Simulation summary

1. dehydrated amorphous SiO<sub>2</sub> with strained, exposed Si sites and 1.4 free OH/nm², C atom (in C9H17N2Zr; bonded to H, 2 C and Zr; one of 5 alike) of reacted ZrCp(NMe2)3 (split into C9H17N2Zr (on O) and C2H6N (on Si)), coverage 0.69 per nm²: r2SCAN ΔSCF on r2SCAN+rVV10 geometries (remark: its lab check passed, but had no case like this; one small patch, and a learned potential made the glass; the surface is metastable, as it has a lower form; other products may be lower) core-level C 1s binding energy (from the vacuum level of the adsorbate-free surface, calibrated to one measured line) 289.85 eV
2. uncovered (0001) face of ruthenium, C atom (in C4H10NSi; bonded to 2 H, N and C; one of 2 alike) of reacted SiH3(NEt2) (split into C4H10NSi (on Ru) and 3 × H (on Ru)), coverage 0.99 per nm²: PBEsol ΔSCF on r2SCAN+rVV10 geometries (remark: its lab check passed, but had no case like this; other products may be lower) core-level C 1s binding energy (from the Fermi level, calibrated to one measured line) 285.32 eV
3. bare Mo(110), C atom (bonded to 2 H and C, and to 2 Mo of the surface) of intact adsorbed C2H4, coverage 0.89 per nm²: RPBE ΔSCF on r2SCAN+rVV10 geometries (remark: at best metastable, as a reacted form is lower) core-level C 1s binding energy (from the Fermi level, calibrated to one measured line) 284.01 eV
4. clean Ge(100)-p(2×2) with buckled dimers, C atom (bonded to 2 H, O and C) of intact adsorbed EtOH, coverage 0.78 per nm²: HSE06 ΔSCF on r2SCAN+rVV10 geometries (remark: less sure, as electrons probably drifted into a level that the hole pulls down) core-level C 1s binding energy (from the vacuum level of the adsorbate-free surface, calibrated to one measured line) 291.82 eV
5. monoclinic HfO<sub>2</sub>(-111) hydroxylated to 2.3 bridged and 2.3 terminal OH groups/nm², C atom (bonded to H and 2 C) of intact adsorbed hexafluoroacetylacetone (enol), coverage 0.76 per nm²: HSE06 ΔSCF on r2SCAN+rVV10 geometries (remark: its lab check passed, but had no case like this; at best metastable, as a reacted form is lower; a bond of the surface opens) core-level C 1s binding energy (from the vacuum level of the adsorbate-free surface, calibrated to one measured line) 289.72 eV
6. Si(100)-(2×1), with one H on each dimer atom, C atom (in C2H5; bonded to 3 H and C) of reacted C2H4 (turned into C2H5 (with H from the slab, on Si)), coverage 0.85 per nm²: r2SCAN ΔSCF on r2SCAN+rVV10 geometries (remark: other products may be lower) core-level C 1s binding energy (from the vacuum level of the adsorbate-free surface, calibrated to one measured line) 289.35 eV
7. bare W(110), C atom (in C5O5W; bonded to O and W, and to 3 W of the surface; C-O 1.29 Å, C-W 2.12 Å, C-surface W 2.22 to 2.43 Å) of reacted W(CO)6 (split into C5O5W (on W) and CO (on W)), coverage 0.88 per nm²: RPBE ΔSCF on r2SCAN+rVV10 geometries (remark: its lab check passed, but had no case like this; other products may be lower) core-level C 1s binding energy (from the Fermi level, calibrated to one measured line) 284.81 eV
8. hydroxylated α-Al<sub>2</sub>O<sub>3</sub>(0001) surface with 15.3 bridging OH groups per nm², C atom (in C2H6AlO; bonded to 3 H and C) of the adsorbed product of the step O-AlEt2* + H2O → O-AlEt(OH)* + C2H6 (earlier: AlEt3 monomer binds at O-H and loses Et as C2H6), coverage 0.73 per nm²: r2SCAN ΔSCF on r2SCAN+rVV10 geometries (remark: its lab check passed, but had no case like this; the product may have lower forms) core-level C 1s binding energy (from the vacuum level of the adsorbate-free surface, calibrated to one measured line) 288.93 eV